Calculated properties

Compound & Space group & Method & Remark & Result \\
\hline
Zn4TeS3 & P-43m, #215 & DFT (r2SCAN) & - & calculated minimum direct energy gap 1.72 eV \\
Hf2Lu3Cs3S10 & Cm, #8 & DFT (r2SCAN) & - & electronic part of the relative permittivity (ε_el) 4.74 \\
PtSr2 & Pnma, #62 & DFT (r2SCAN) & - & flat-surface solar absorptance 45 %; plasmonic quality factor −ε_1/ε_2 at 633 nm 0.68; power reflection coefficient at 633 nm 61 %; light transmittance τ_v of a layer of thickness 10 nm under daylight illumination 49 % \\
Th2YbLa2 & R-3m, #166 & DFT (r2SCAN) & the magnetic order is undecided & total magnetic moment per atom 0.09 Bohr magnetons per atom \\